Calculated properties

Sb at the Mo(110)/TiN(001) coincidence interface, 0.84 nm² of interface per solute atom, surface cell ratio 12:10, relative rotation 26.2°, residual TiN strain -1.9% / -4.1% | r2SCAN (remark: not checked against measurements; an idealized interface, with no sites tried inside the TiN; the fracture surfaces are metastable) | free-surface segregation energy from a substitutional site in bulk Mo (negative if bound) (solute on the Mo fracture surface) -3.34 eV
reaction HI* → H* + I* on Rh(111) precovered with 1.9 (EtCp) per nm², surface cell area 1.57 nm² | RPBE//rev-vdW-DF2 (remark: not checked against measurements) | reaction energy (each species adsorbed separately) -1.99 eV
m-phase Hf0.5Zr0.5O2 (P21/c) containing yttrium at 6.25% and tantalum at 6.25% of all cations, epitaxially strained to the (001) plane of the polar phase at +2% biaxial strain, in its own lowest-energy orientation, single Hf14Zr14Y2Ta2O64 SQS | r²SCAN+rVV10 (remark: not checked against measurements) | energy relative to the polar Pca21 film -63.8 meV per formula unit
cubic HfC (hafnium monocarbide) (space group Fm-3m), Cl interstitial defect (Cl(i)), preferred site, Cl from HCl with H2 evolution | RPBE on rescaled r²SCAN geometries (remark: not checked against measurements) | solution energy (without zero-point energy) 5.54 eV | solution energy (with zero-point energy from r2SCAN) 5.55 eV
gaseous n-C4H10, name: butane | binary-encounter-Bethe (BEB) theory on G0W0 levels//ωB97X-D3(BJ) (remark: not checked against measurements) | electron energy at the peak of the ionization cross section 73 eV
monoclinic gallium(III) oxide, F-vacancy pair (F(O)–V(Ga)), 4 O around the Ga site (mean 1.84 Å) and 3 Ga around the O site (mean 1.91 Å), M = 3 μ_B for charge +1, 2 μ_B for charge 0, charge 0 in its metastable form | HISS (remark: the spin is unsure; the host also self-traps holes; such values missed their lab check) | vertical emission energy if radiative (hole capture at charge 0) 0.30 eV | vertical photoionization energy (hole release from charge +1) 3.26 eV
near-interface O vacancy in a-SiO2/β-Ga2O3(-201), at a depth of 3.1 Å in amorphous SiO2 from interface 2, 2-fold coordinated by Si | HSE06 (remark: one site in one model; this method missed its lab check) | isotropic Si-29 hyperfine coupling of the atom with the most spin (charge state +1) -1331.9 MHz
monoclinic ZrO2 (space group P21/c), V migration by the interstitial mechanism, path: the lowest for long-range travel along one line, charge +2 | r2SCAN (remark: a rival form or path lies close; not checked against measurements) | migration volume (positive if pressure raises the barrier) 10.3 Å³
formation of CoH(CH3O)Cl2 from CoCl2 and CH3OH by gas-phase oxidative addition | CCSD(T)//ωB97X-D3(BJ) (remark: the same calculation in ωB97M-V missed its lab check on activation energies; a large T1 diagnostic; its basis overbinds saddles with such heavy atoms, so the barrier is probably too low) | activation enthalpy at 298 K (from separated reactants, doublet path) 204.8 kJ/mol
amorphous oxide with a metal composition of In:Ga:Zn = 4:2:3, O atom (bonded to 3 In and 1 Zn; 3.01 Å from the defect) at an O vacancy with one H 3.4 Å away (charge -1; as H on metal; the missing O was bonded to 1 In, 1 Ga and 2 Zn; the metals nearest to the vacant site are In at 1.4 Å, In at 2.1 Å, In at 2.1 Å, Zn at 3.0 Å and Ga at 3.4 Å) | r2SCAN (remark: such values missed their lab check; a learned potential made the glass; metals trap two of the electrons, and in HSE06 such forms are almost never as stable as charge +1) | quadrupole coupling C_Q of ¹⁷O 1.97 MHz | field-gradient asymmetry η 0.62
bare Ni(111) slab, O atom (in C5MoO5; bonded to C, and to Ni of the surface; one of 2 alike) of reacted Mo(CO)6 (split into C5MoO5 (on Ni) and CO (on Ni)), adsorption density 1.20 nm⁻² | RPBE ΔSCF on r²SCAN+rVV10 geometries (remark: not checked against measurements; other products may be lower) | core-level O 1s binding-energy shift (relative to O bonded to C in gaseous hexacarbonylmolybdenum, after adding the adsorbate-free surface's work function) -3.73 eV
ZnO (zinc(II) oxide), C replacing O (C(O)), spin state with total moment 2 μB for defect charge 0 and 1 μB for defect charge -1 | DD-r²SCAN (remark: such values missed their lab check) | vertical photoionization energy (electron release from charge -1) 1.43 eV | vertical emission energy if radiative (hole capture at charge -1) 1.92 eV